- Ga-doped a-Ti0.50Si0.50/Si contact (sample 2, dopant on Si site 5 in the film, coordination 6 Ti + 3 Si): r2SCAN meta-GGA extra volume due to the impurity atom 0.517 Å3, energy change remaining after removal of the dopant 0.00044 eV, magnitude of the residual volume change after removing the dopant 0.12 Å3
- O-doped Mo Σ5(210) GB (tight-site substitution): r2SCAN meta-GGA GB segregation energy E_seg per defect -3.07 eV, GB energy 0.0293 J m-2, excess volume per unit area 0.552 Å
- O hopping along NH(for O)-Si⁴⁺-CH2(for O) at a thick Si(001)/SiO2 interface, model D (around 16: Si-O-Si 131° and 139°): r²SCAN (CP2K, relaxed) hop reaction energy (EFS − EIS) -2.21 eV, migration barrier 1.62 eV
- Sb_Si at the a-Ti0.50(Si,Ge)0.50/Si0.5Ge0.5 interface (wide sample 1, layer 2, site 1, nearest neighbors: 3 Ge, 1 Si): r²SCAN (VASP, relaxed) segregation energy relative to the bulk -0.934 eV, electron barrier height shift -0.173 eV, extra volume due to the impurity atom 7.37 Å3
- Pt hopping along O-Si⁴⁺-O in amorphous SiO2, model A (around 1: Si-O-Si 119° and 138°): PET-MAD (a learned potential) hop reaction energy (EFS − EIS) 0.332 eV, migration barrier 1.53 eV
- O/Sc(0001) at -2% strain: r²SCAN (VASP, four layers) adsorption energy of oxygen at a coverage of 1/4 ML -6.65 eV, work function shift at 1/4 ML coverage -0.07 eV, ν⊥(O) at 1/4 ML 311 1/cm
- Si0.5Ge0.5 contacted by amorphous Ti0.50(Si,Ge)0.50 (sample 6) with P in place of Ge at site 3 of plane 4 (neighboring atoms: 1 Ge, 3 Si): a tunnelling model on HSE06+SOC log10 of the specific contact resistivity in Ω·cm² -9.35
- oxygen adsorbed on a single atomic layer of platinum on iridium (111) after a dose of 300 langmuir of O2 at 250 kelvin: PET-MAD (a learned potential) adsorption energy E_ads of the final O adatoms -1.02 eV, E_ads,avg(O) -1.34 eV
- Sn for Si in the film (site 7, with 7 Ti and 1 Si as neighbours) at a contact of amorphous Ti0.50Si0.50 on Si, sample 15: r2SCAN meta-GGA extra volume due to the impurity atom 3.16 Å3, energy change remaining after removal of the dopant 0.0060 eV, magnitude of the residual volume change after removing the dopant 0.73 Å3
- Σ17(410) boundary in tungsten whose interstice 1 is occupied by fluorine: PET-MAD (a learned potential, grain ang: 16, relaxed ang: 12) GB segregation energy E_seg per defect -4.22 eV, excess volume per unit area 0.494 Å
- a (10-11) grain boundary in Ru with O in hole 3 and O for its tight atom, in a 2-fold cell: LDA (SIESTA, on a learned potential's structure, single-ζ) specific grain boundary resistance 0.7298 fΩ m²
- S-doped a-Ti0.50Si0.50/Si contact (sample 6, dopant on Si site 1 in the film, coordination 2 Ti + 4 Si): a tunnelling model on r²SCAN (VASP, relaxed) log10 of the specific contact resistivity in Ω·cm² -9.35
- Sb hopping along Si¹⁺-O-Ge(for Si⁴⁺) at a Si(110)/SiO2 interface, model A (across 34: Si-O-Si 164°) at +0.7% strain: r²SCAN (VASP, on a learned potential's structure, spin orbit: False) defect formation energy E_form, taking the atom in crystalline silicon as the reference 2.54 eV, hop reaction energy (EFS − EIS) -0.635 eV
- Ge hopping along Si¹⁺-C(for Si¹⁺)-NH(for O) at a Si(110)/SiO2 interface, model A (entry 48: Si-Si 2.31 Å, Si-O-Si 146°) at +1.4% strain: PET-MAD (a learned potential) hop reaction energy (EFS − EIS) -2.05 eV, migration barrier 0.0798 eV
- Ge hop in +8.0%-strained a-SiO2 (structure G, Si⁴⁺–O–Si⁴⁺ path across site 29, θ(Si–O–Si) = 133°): PET-MAD (a learned potential) hop reaction energy (EFS − EIS) 0.195 eV, migration barrier 0.873 eV
- (11-22) grain boundary in Ru with vacancies at both the loose site and the tight site: PET-MAD (a learned potential) GB segregation energy E_seg per defect -1.39 eV, GB energy 1.70 J m-2, excess volume per unit area 0.346 Å